Nb2PtGa3 [P63/mmc], (10-11) surface, ending in half a plane of Pt over 2 Ga; r2SCAN; surface relaxation Δz of the outer Pt atoms (relative to the slab center, outward positive) -0.41 angstrom
SnNb5Se8 [C2/m], (31-3) surface, ending in Nb (out of NbSe2) over Se, Se, 2 Se (out of NbSe2) and SnNb3; r2SCAN; surface relaxation Δz of the outer Nb atoms (relative to the slab center, outward positive) -0.38 angstrom
ZrTaC2(0001) surface [No. 166], terminated by half a layer of Zr over C; r2SCAN; surface relaxation Δz of the outer Zr atoms (relative to the slab center, outward positive) -0.25 angstrom
ordered GaSe0.5S0.5(0001) surface [No. 164], terminated by Se over Ga; r2SCAN+rVV10; surface relaxation Δz of the outer Se atoms (relative to the slab center, outward positive) 0.00 angstrom
LaRh2B2C(112) surface [No. 139], terminated by B over LaRh2C; r2SCAN; surface relaxation Δz of the outer B atoms (relative to the slab center, outward positive) -0.40 angstrom
CuTi2O2(PO4)2 [P21/c], (100) surface, ending in half a plane of Cu over O; r2SCAN; surface relaxation Δz of the outer Cu atoms (relative to the slab center, outward positive) -0.71 angstrom
Pd5TlAs [P4/mmm], (101) surface, ending in half a plane of Pd over Pd and Pd; r2SCAN; surface relaxation Δz of the outer Pd atoms (relative to the slab center, outward positive) -0.26 angstrom
Ba2BiAlS5(100) surface [No. 62], terminated by S over Bi; r2SCAN+rVV10; surface relaxation Δz of the outer S atoms (relative to the slab center, outward positive) -0.23 angstrom
Co2AlB2(010) surface [No. 65], terminated by half a layer of Al over Co; r2SCAN; surface relaxation Δz of the outer Al atoms (relative to the slab center, outward positive) -0.02 angstrom
Zr2Pt2GaBi(101) surface [No. 122], terminated by half a layer of Pt over ZrBi; r2SCAN; surface relaxation Δz of the outer Pt atoms (relative to the slab center, outward positive) -0.33 angstrom
Ba3Au2 [R-3], (10-11) surface, ending in BaAu over Ba; r2SCAN; surface relaxation Δz of the outer Ba atoms (relative to the slab center, outward positive) -0.10 angstrom; surface relaxation Δz of the outer Au atoms (relative to the slab center, outward positive) -0.30 angstrom
TiV2C2(001) surface [No. 71], terminated by half a layer of Ti over C; r2SCAN; surface relaxation Δz of the outer Ti atoms (relative to the slab center, outward positive) -0.17 angstrom
strontium thiogallate (SrGa2S4) [No. 66], (011) facet, terminated by 2 S over Ga; r2SCAN; surface relaxation Δz of the outer S atoms (relative to the slab center, outward positive) 0.07 angstrom
KGdPdO3(001) surface [No. 12], terminated by K over O; r2SCAN; surface relaxation Δz of the outer K atoms (relative to the slab center, outward positive) -0.20 angstrom
TbPdAl [P-62m], (10-10) surface, ending in Tb over Pd; r2SCAN; surface relaxation Δz of the outer Tb atoms (relative to the slab center, outward positive) -0.18 angstrom
ZrCuGa(10-12) surface [No. 194], terminated by CuGa over 2 Zr; r2SCAN; surface relaxation Δz of the outer Cu atoms (relative to the slab center, outward positive) -0.43 angstrom; surface relaxation Δz of the outer Ga atoms (relative to the slab center, outward positive) -0.21 angstrom
Ca2FeO3Cl(102) surface [No. 129], terminated by half a layer of Cl over O, Fe, Ca, O, O, Cl, Ca, Ca, half a layer of Cl and O; r2SCAN+U; surface relaxation Δz of the outer Cl atoms (relative to the slab center, outward positive) -0.17 angstrom
SrSn(PO4)2(311) surface [No. 15], terminated by half a layer of O over half a layer of O and O; r2SCAN; surface relaxation Δz of the outer O atoms (relative to the slab center, outward positive) -0.10 angstrom
EuNi5As3(021) surface [No. 63], terminated by half a layer of Ni over Eu; r2SCAN; surface relaxation Δz of the outer Ni atoms (relative to the slab center, outward positive) -0.28 angstrom
LaMn4O(BO3)3 [Cm], (010) surface, ending in O over B; r2SCAN+U; surface relaxation Δz of the outer O atoms (relative to the slab center, outward positive) -0.42 angstrom
Sr2AlGeP [P21/m], (100) surface, ending in SrP over Sr; r2SCAN+rVV10; surface relaxation Δz of the outer Sr atoms (relative to the slab center, outward positive) -0.19 angstrom; surface relaxation Δz of the outer P atoms (relative to the slab center, outward positive) 0.17 angstrom
Y4CN(011) surface [No. 74], terminated by half a layer of C over 3 Y; r2SCAN; surface relaxation Δz of the outer C atoms (relative to the slab center, outward positive) -0.51 angstrom
SrZnPF(102) surface [No. 129], terminated by ZnF over SrP; r2SCAN; surface relaxation Δz of the outer F atoms (relative to the slab center, outward positive) 0.04 angstrom; surface relaxation Δz of the outer Zn atoms (relative to the slab center, outward positive) -0.28 angstrom
K2TiF6 [P-3m1], (0001) surface, ending in K over 3 F; r2SCAN; surface relaxation Δz of the outer K atoms (relative to the slab center, outward positive) -0.23 angstrom
Zr(C2O4)(OH)2 [C2/c], (10-1) surface, ending in O over H; r2SCAN; surface relaxation Δz of the outer O atoms (relative to the slab center, outward positive) 0.41 angstrom
Ba2PdAs2 [C2/m], (20-1) surface, ending in As over Ba; r2SCAN+rVV10; surface relaxation Δz of the outer As atoms (relative to the slab center, outward positive) -0.15 angstrom
PuBr3-type dysprosium chloride(021) surface, terminated by Cl over Dy; r2SCAN+rVV10; surface relaxation Δz of the outer Cl atoms (relative to the slab center, outward positive) -0.02 angstrom
calciborite (CaB2O4) [Pccn], (010) surface, ending in O over Ca; r2SCAN; surface relaxation Δz of the outer O atoms (relative to the slab center, outward positive) -0.04 angstrom
NbFe4Ru(100) surface [No. 216], terminated by half a layer of Ru over 2 Fe; r2SCAN; surface relaxation Δz of the outer Ru atoms (relative to the slab center, outward positive) -0.49 angstrom
BaPd2P2 [P4/mmm], (101) surface, ending in half a plane of Pd over P; r2SCAN; surface relaxation Δz of the outer Pd atoms (relative to the slab center, outward positive) -0.17 angstrom
Mn3WO6(11-20) surface [No. 148], terminated by half a layer of Mn over 2 O; r2SCAN+U; surface relaxation Δz of the outer Mn atoms (relative to the slab center, outward positive) -0.52 angstrom
Sm2SCl4(311) surface [No. 15], terminated by half a layer of Cl over half a layer of Cl and SCl; r2SCAN; surface relaxation Δz of the outer Cl atoms (relative to the slab center, outward positive) -0.21 angstrom